We ran LDA on NaAlSiS4 [I-4] and found that its theoretical band gap is 3.42 eV.

We ran r²SCAN+rVV10 on AuAlS2 [R-3m] and found that its formation energy is -0.85 eV per atom.

When LiIn4F5 [I4/m] is calculated with r²SCAN, the electronic permittivity is 6.64, the lowest optical vibration is -24 cm⁻¹ and the highest vibration at Γ, with the longitudinal shift is 390 cm⁻¹.

We ran GGA-PBEsol on Cu2SbS4 [P-3m1] and found that its logarithmic mean energy of the phonons that couple is 13.8 meV, its London penetration depth without defects is 99 nm, its coherence length without defects is 284 nm, its spread of the superconducting gap over the Fermi surface is 134 % and its product of λ and the phonons' mean square energy is 175 meV².